HSE06 hybrid DFT predicts that neutral C_i in PtPd3 (No. 139) (32-atom host supercell) has a density of states within about 0.4 eV of the Fermi level of 1.062 states/eV per atom. r2SCAN meta-GGA gives TaMo5Mn2Ru4 (No. 107) a density of states within about 0.4 eV of the Fermi level of 1.069 states/eV per atom.